Calculated properties

When hexagonal intermetallic Mg4NiRh(10-15) surface (#180) (without spin polarization) is calculated with r2SCAN+rVV10, the work function φ is 3.88 eV.
When a (3 1 -1) slab of monoclinic zirconium tantalum carbide (ZrTaC) (#12) is calculated with r2SCAN, the work function φ is 4.22 eV.
We ran r2SCAN on orthorhombic intermetallic LaPd3Pt2(0 1 0) surface (#65) and found that its work function φ is 2.97 eV.
We ran r2SCAN+rVV10 on a (0 1 0) slab of orthorhombic bismuth scandium telluride (BiSc3Te2) (#63) and found that its work function φ is 4.05 eV.
When a (1 0 0) slab of tetragonal hafnium zirconium germanide (Hf2ZrGe2) (#127) is calculated with r2SCAN, the work function φ is 3.67 eV.
We ran r2SCAN on a (3 1 0) slab of tetragonal hafnium niobium silicide (Hf2NbSi2) (#127) and found that its work function φ is 4.16 eV.
We ran r2SCAN on tetragonal intermetallic Nb3Tc(1 1 4) surface (#123) and found that its work function φ is 3.72 eV.
We ran r2SCAN+rVV10 on hexagonal intermetallic Li2BaAu3(11-21) surface (#191) and found that its work function φ is 2.93 eV.
We ran r2SCAN on a (10-13) slab of trigonal strontium yttrium selenide (SrY2Se3) (#164) and found that its work function φ is 2.50 eV.
We ran r2SCAN on CsCl-type OsAl(3 1 0) surface and found that its work function φ is 4.37 eV.
We ran r2SCAN on a (0 0 1) slab of monoclinic lithium titanium oxide (LiTi2O4) (#12) and found that its work function φ is 2.57 eV.
When a (1 0 1) slab of orthorhombic iridium germanide (IrGe) (#62) is calculated with r2SCAN, the work function φ is 4.96 eV.
We ran r2SCAN on a (10-10) slab of hexagonal calcium rhodium silicide (CaRh2Si) (#194) and found that its work function φ is 3.57 eV.
We ran r2SCAN+rVV10 on rhombohedral LiSb2Te4(0001) surface (#166) and found that its work function φ is 5.11 eV.
When the (0001) surface of Zr5Pb3B (P63/mcm) is calculated with r2SCAN, the work function φ is 3.37 eV.
We ran r2SCAN on orthorhombic intermetallic Ba2SrPd(0 3 1) surface (#62) and found that its work function φ is 2.54 eV.
We ran PBEsol on orthorhombic Sc3As2Se(1 0 3) surface (#71) and found that its work function φ is 3.59 eV.
We ran r2SCAN on cubic intermetallic PdHg(1 1 0) surface (#198) and found that its work function φ is 4.48 eV.
We ran r2SCAN on cubic intermetallic CoPd3(2 2 1) surface (#221) and found that its work function φ is 4.71 eV.
We ran r2SCAN on the (21-2) surface of Mn6Fe7 (P-1) and found that its work function φ is 4.37 eV.
We ran r2SCAN on tetragonal intermetallic Y2PdAl(1 0 2) surface (#123) and found that its work function φ is 3.40 eV.
We ran r2SCAN+rVV10 on a (11-20) slab of hexagonal sodium molybdenum telluride (NaMo3Te3) (#176) and found that its work function φ is 4.26 eV.
We ran r2SCAN on a (10-14) slab of trigonal vanadium iron silicide (VFe3Si2) (#164) and found that its work function φ is 4.67 eV.
When hexagonal Sc2SbTe(10-12) surface (#194) is calculated with r2SCAN+rVV10, the work function φ is 2.98 eV.